- KNa4SnSb3 (space group P21/c): HSE06 calculated VBM–CBM gap 0.87 eV